DFT results

At the r²SCAN level, HfNiAs in P63/mmc shows a ΔHf of -0.83 eV/atom.
At the r²SCAN level, Ba2N2F in C2/c shows a ΔHf of -1.71 eV/atom.